DFT results

tetragonal YbNi₂P₂(100) surface (space group I4/mmm), slab thickness = 5.8 Å
functional: r2SCAN
theoretical bandgap energy: 0.00 eV